When TaWRu4 [Cmmm] is calculated with HSE, the calculated band gap is 0.00 eV.
When trigonal TiNb₂CN₂ [P3m1] is calculated with HSE, the elastic constant C33 is 808.3 GPa, the elastic constant C44 is 102.9 GPa, the highest spin magnetic moment among all atomic sites is 0.383 μ_B, the VRH Poisson's ratio is 0.264, the longitudinal sound velocity v_l (polycrystalline) is 8.599 km s⁻¹ and the speed of sound (shear waves, polycrystal) is 4.871 km s⁻¹.